Calculated properties

Formula & Symmetry & System & Functional & Remark & Result \\
\hline
Sb2SSeTe & R3m, rhombohedral & - & PBE+D3(BJ) & doubtful & total (electronic + ionic) dielectric constant 120.5 \\
W5Mo & Cmmm & (010) surface, 6.8 Å film & rSCAN & - & electronic density of states near the Fermi level (within about 0.2 eV) 0.846 states/eV per atom \\
(111)-oriented Rb$_2$OsBr$_6$ surface & Fm$\bar{3}$m, No. 225 & slab thickness = 11.9 Å & DFT (PBEsol) & - & work function φ 5.02 eV \\
InGaSeTe & R3m, No. 160 & - & PET-OMAD-S+D3(BJ) (machine-learned potential) & without LO-TO splitting & highest Γ-point phonon frequency 257 cm^-1 \\
(100)-oriented Ni$_3$Fe surface & I4/mmm, No. 139 & slab thickness = 5.3 Å & DFT (PBE) & - & electronic density of states near the Fermi level (within about 0.2 eV) 1.247 states/eV per atom; degree of spin polarisation around E$_F$ -71.57 %; largest local spin magnetic moment μ$_{spin}$ 3.044 μB \\
(110)-oriented zinc-blende AlP surface & - & slab thickness = 5.8 Å & PBEsol+D3 & - & valence band maximum below the vacuum level 5.46 eV \\
(010)-oriented ZrP$_2$ surface & Pnma, No. 62 & slab thickness = 3.5 Å & optB88-vdW & - & computed bandgap energy 0.00 eV \\
SnSi$_2$Ge$_3$ & P3m1, No. 156 & neutral vacant Ge site (VGe) (next to 4 Si), vs. pure elements, 24 atoms/cell & DFT (PBE) & - & energy of formation 2.30 eV \\